| crystal | theory | grain boundary expansion [Å] | specific resistance AR [fΩ m²] |
|---|---|---|---|
| Σ7 twist (111) grain boundary in Cu, second form | r²SCAN (relaxing) | 0.282 | 0.165 |